Q: What does SevenNet-l3i5 (machine-learned potential) give for a V_C (q = 0) center in Zr₄CN₃ (No. 221) (vs. pure elements, 32 atoms/cell)?
A: The defect formation energy is 1.15 eV.

Task: estimate the AM05 result for VAl₃O₆ (No. 148).
Answer: largest spin moment on one atom 1.775 μB